MnFe₂Ni₅ (space group Cmmm) | DFT (PBEsol) | density of electronic states g(E) within roughly 0.2 eV on either side of the Fermi level: 0.903 states/eV per atom | DOS spin polarization near E_F: -15.93 % | maximum local spin moment: 2.771 μ_B
HfAuGa (space group P-62m) | optB88-vdW | density of electronic states g(E) within roughly 0.2 eV on either side of the Fermi level: 0.605 states/eV per atom